DFT results

We ran DFT-PBEsol on TaNb₃C₄ (R-3m) and found that its density of states within about 0.2 eV of the Fermi level is 0.358 states/eV per atom, its shear modulus (Hill average) is 221.1 GPa, its Young's modulus (Hill average) is 541.2 GPa, its elastic constant C11 is 607.1 GPa, its elastic constant C12 is 166.6 GPa and its elastic constant C13 is 206.4 GPa.
When a 2D slab of WVS₄ (under an in-plane biaxial strain of -1.5%) is calculated with DFT (r2SCAN), the density of states within about 0.2 eV of the Fermi level is 0.472 states/eV per atom.